Computed values

Formula  Symmetry  Case  Method  Remark  Result
LiScHf$_2$O$_6$  R3  cobalt on the lithium site (Co$_{Li}$), 1 in 4  DFT-PBEsol  -  energy of substitution 4.18 eV
Ti$_5$Co  P6$_3$/mmc  neutral cobalt vacancy defect (v$_{Co}$), 36-atom cell  DFT-r2SCAN  doubtful: the average over energy may be far from the value at the Fermi level itself, and can even change the other way  electronic density of states near the Fermi level (within about 0.4 eV) 1.174 states/eV per atom
VPd2Au  R3m  (11-20) surface, 8.3 Å film  MACE-MPA-0 (machine-learned potential)  -  γ$_{surf}$ 1.38 J/m2
Sc6HfTi3N8  Cm  -  DFT-PBEsol  -  formation enthalpy -1.80 eV per atom
Sc5MoN6  C2/m  P substituting for N (site 2 of 2), 1 in 18  DFT (LDA)  -  electronic density of states near the Fermi level (within about 0.4 eV) 0.365 states/eV per atom
Li$_4$Al$_3$GaSe$_8$  I$\bar{4}$m2  -  MS-B86bl  doubtful: it includes the strain energy of another functional's geometry  formation enthalpy -1.04 eV per atom
(11$\bar{2}$0) HCoOCl surface  P6$_3$mc  8.2 Å film  DFT-HSE06  -  γ$_{surf}$ 0.29 J/m2
PtAu$_4$  I4/m  -  OFR2  -  electronic density of states near the Fermi level (within about 0.2 eV) 0.329 states/eV per atom
CaMg$_2$Y$_3$  P4/mmm  -  PET-OMAD-S (machine-learned potential)  -  softest optical mode frequency at q = 0 (negative if unstable) 69.03 1/cm
MnIr4  I4/m  (001) surface, 7.6 Å film  rev-vdW-DF2  not the ground state  electronic density of states near the Fermi level (within about 0.2 eV) 1.323 states/eV per atom; spin polarisation of the electronic states near the Fermi level 10.21 %; largest single-site spin moment (m$_{max}$) 3.721 μB
Rb$_2$NaAlH$_6$  Fm$\bar{3}$m  tin on the aluminum site (Sn$_{Al}$), 1 in 4  r2SCAN+rVV10  doubtful  total magnetization of the cell 0.481 μB; largest single-site spin moment (m$_{max}$) 0.050 μB
Ti$_4$TaAl$_5$  P4/mmm  -  MS-PBEl  -  electronic density of states near the Fermi level (within about 0.2 eV) 0.731 states/eV per atom
(100) TiVW surface  P4/nmm  7.7 Å film  DFT-PBEsol  -  electronic density of states near the Fermi level (within about 0.2 eV) 0.984 states/eV per atom
HgPtCl$_6$  C2/m  freestanding sheet, 2 layers  vdW-DF2  -  valence band maximum below the vacuum level 6.77 eV
(11$\bar{2}$0) RuIr$_3$ surface  R$\bar{3}$m  8.1 Å film  DFT (LDA)  -  electronic density of states near the Fermi level (within about 0.2 eV) 1.276 states/eV per atom
CuAl2-type AgIn$_2$  -  -  vdW-DF3-opt1  -  electronic density of states near the Fermi level (within about 0.4 eV) 0.400 states/eV per atom
InGaS2  P63mc  -  HSE06@PBE  -  calculated E$_g$^dir 1.859 eV
Hf3Rh2PdAl3  P-62m  (10-10) surface, 18.5 Å film  DFT-PBEsol  -  γ$_{surf}$ 2.31 J/m2
Pt2In3  P-3m1  (10-10) surface, 11.8 Å film  DFT-r2SCAN  -  work function φ 4.61 eV
(11$\bar{2}$0) Li$_2$CaAg$_2$As$_2$ surface  R$\bar{3}$m  11.0 Å film  DFT-PBEsol  -  electronic density of states near the Fermi level (within about 0.2 eV) 0.076 states/eV per atom
FeNiB  Ima2  -  PET-OMat-S (machine-learned potential)  -  bulk elastic modulus 239 GPa
Ga$_3$AlN$_2$As$_2$  Cm  -  DFT-r2SCAN  -  formation enthalpy -0.31 eV per atom
(100) YGe$_3$ surface  Cmcm  8.0 Å film  DFT-HSE06  -  calculated band-gap energy 0.00 eV
TaZnAl$_2$  P4/mmm  neutral tantalum-on-aluminum antisite (Ta$_{Al}$), 32-atom cell, from the pure elements  DFT-PBEsol  -  E$_{form}$ 0.35 eV
CaInN  -  (100) film, about 11 Å thick (on the ordered crystal's own axes), with Hg for the outermost In  HISS  -  calculated band-gap energy 0.00 eV
Ta$_2$MoZn  P4/mmm  neutral zinc vacancy defect (v$_{Zn}$), 32-atom cell  HSEsol  -  electronic density of states near the Fermi level (within about 0.4 eV) 0.407 states/eV per atom
Rb2NaErF6  Fm-3m  -  DFT-HSE06  -  calculated HOMO-LUMO gap 6.427 eV; largest single-site spin moment (m$_{max}$) 2.950 μB
Ta2Pd3  I4/mmm  (110) surface, 7.9 Å film  DFT-r2SCAN  -  work function φ 4.38 eV
Pd8AuSn2  Immm  neutral Pd-on-Sn antisite, 33-atom cell  DFT-r2SCAN  -  average displacement of first-nearest-neighbor atoms away from the defect site -0.004 angstrom; maximum change in position of a host atom 0.023 angstrom
(100) BaIrGe surface  P4/nmm  4.2 Å film  r2SCAN+SOC  -  calculated band-gap energy 0.00 eV
HfRh$_2$Cu  P4/mmm  neutral interstitial oxygen (O$_{i}$), 32-atom cell  DFT-r2SCAN  -  electronic density of states near the Fermi level (within about 0.4 eV) 0.702 states/eV per atom
CdZn5SeTe5  P3m1  Sb substituting for Se, 1 in 4  DFT-HSE06  doubtful  calculated width of the largest electronic gap close to E$_F$ 1.633 eV; total magnetization of the cell 0.000 μB; largest single-site spin moment (m$_{max}$) 0.000 μB